heavily Bi-doped Si<sub>3</sub>Ge (P-4m2) with 0.521% substitution on the Si sublattice (1.9×10²⁰ cm⁻³), ordered alloy host, neutral periodic dopants, site surrounded by 2 Si and 2 Ge, undoped r2SCAN lattice kept, Wyckoff site symmetry mm2, no SOC by LAK on r2SCAN geometries (remark: not checked against measurements; another form is close in energy, and other methods may prefer it) => E<sub>C</sub> at 0.33 of ΓZ minus E<sub>CBM</sub> (undoped host) 0.156 eV, doped-minus-undoped energy of the conduction valley at 0.33 of the way from Γ to Z relative to the conduction band edge -0.025 eV
heavily N-doped Si<sub>3</sub>Ge (P-4m2) with 3.12% substitution on the Ge sublattice (3.8×10²⁰ cm⁻³), ordered alloy, periodic neutral dopants, undoped r2SCAN lattice, site symmetry m, no SOC by r²SCAN (remark: not checked against measurements; another form is close in energy, and other methods may prefer it) => E<sub>C</sub> at 0.33 of ΓZ minus E<sub>CBM</sub> (undoped host) 0.189 eV
Si3Ge (P-4m2) with Te on 0.694% of the Si sites (2.5×10²⁰ cm⁻³), ordered alloy, periodic array of neutral dopants, site beside 2 Si and 2 Ge, at the undoped r2SCAN lattice, site symmetry mm2, no spin-orbit coupling by r²SCAN (remark: not checked against measurements; another form is close in energy, and other methods may prefer it; its carriers are neither clearly free nor bound) => E<sub>C</sub> at 0.33 of ΓZ minus E<sub>CBM</sub> (undoped host) 0.189 eV, doped-minus-undoped energy of the conduction valley at 0.33 of the way from Γ to Z relative to the conduction band edge -0.053 eV
heavily Zn-doped Si<sub>3</sub>Ge (P-4m2) with 2.08% substitution on the Si sublattice (7.5×10²⁰ cm⁻³), ordered alloy host, neutral periodic dopants, site surrounded by 2 Si and 2 Ge, undoped r2SCAN lattice kept, Wyckoff site symmetry mm2, no SOC by r²SCAN (remark: not checked against measurements; another form is close in energy, and other methods may prefer it) => E<sub>C</sub> at 0.33 of ΓZ minus E<sub>CBM</sub> (undoped host) 0.189 eV, doped-minus-undoped energy of the conduction valley at 0.33 of the way from Γ to Z relative to the conduction band edge 0.007 eV
heavily N-doped Si<sub>3</sub>Ge (P-4m2) with 1.56% substitution on the Ge sublattice (1.9×10²⁰ cm⁻³), ordered alloy, periodic neutral dopants, undoped r2SCAN lattice, site symmetry m, no SOC by TASK on r2SCAN geometries (remark: not checked against measurements; another form is close in energy, and other methods may prefer it) => E<sub>C</sub> at 0.33 of ΓZ minus E<sub>CBM</sub> (undoped host) 0.254 eV, doped-minus-undoped energy of the conduction valley at 0.33 of the way from Γ to Z relative to the conduction band edge 0.026 eV
Si<sub>3</sub>Ge (P-4m2) doped with vanadium to 7.5×10²⁰ cm⁻³ (2.08% of the silicon sites), ordered alloy host, neutral periodic dopants, site surrounded by 2 Si and 2 Ge, undoped r2SCAN lattice kept, Wyckoff site symmetry mm2, no SOC by TASK on r2SCAN geometries (remark: not checked against measurements; another form is close in energy, and other methods may prefer it) => E<sub>C</sub> at 0.33 of ΓZ minus E<sub>CBM</sub> (undoped host) 0.254 eV, doped-minus-undoped energy of the conduction valley at 0.33 of the way from Γ to Z relative to the conduction band edge -0.068 eV